Simulation summary

compound	space group	system	method	remark	average phonon-defect scattering rate at 2 THz due to the mass difference only [ns⁻¹]	average phonon-defect scattering rate at 3 THz due to the mass difference only [ns⁻¹]	average phonon-defect scattering rate at 4 THz due to the mass difference only [ns⁻¹]	average phonon-defect scattering rate at 6 THz due to the mass difference only [ns⁻¹]	average phonon-defect scattering rate at 8 THz due to the mass difference only [ns⁻¹]	average phonon-defect scattering rate at 12 THz due to the mass difference only [ns⁻¹]
3C-silicon carbide	F-43m, cubic	silicon-site indium, 1E20 defects/cc, defect charge -1, free-carrier scattering off	PBEsol (partly with r²SCAN force constants) + T-matrix and Boltzmann transport	the same calculation in r2SCAN missed its lab check on dopants that give free carriers; from a small supercell, whose images affect the defect strongly	0.95	7.9	62	250	76	62